First-principles data

Ge$_2$As$_2$Te$_5$ (P$\bar{3}$m1, #164)
functional: r2SCAN+D4
calculated direct band gap: 0.43 eV

U2As3Se (P4mm)
functional: DFT-r2SCAN
volume per atom: 22 A^3/atom

BaAg$_2$PbS$_4$ (I222, #23)
functional: DFT-HSE06
calculated direct band gap: 0.77 eV

VOF (vanadium(III) oxyfluoride) (P$\bar{6}$m2, #187)
functional: DFT-PBE
compression modulus: 143 GPa